Computed values

Task: estimate the transition-state theory on optB88-vdW//r2SCAN+rVV10 (no better than guessing on published processes) result for the initial uptake of MoCl5 after the inhibitor (dimethylamino)trimethylsilane (100 Pa; a layer with a one-molecule gap in each cell wherever it stays) on disordered RuO2 layer on Ru(0001), with 3.8 OH per nm² (a model of ruthenium's native oxide) versus amorphous SiO2 with 4.1 OH per nm² (precursor pressure of 10 Pa) (remark: r2SCAN+rVV10 missed its lab check on sticking probabilities; first steps on ideal surfaces, not a film's selectivity; one patch of a glass that a learned potential made; the limits are for a further step that takes 1 s or no time; the slab has a lower form; this approach missed its lab check on selectivity; uptake on oxidised Ru may be too low).
Answer: lower end of the estimated range of log10 of the oxidised Ru versus SiO2 uptake-rate ratio at 250 °C 0.7 and upper limit of log10 of the uptake rate on oxidized Ru over that on SiO2 at 250 °C 5.6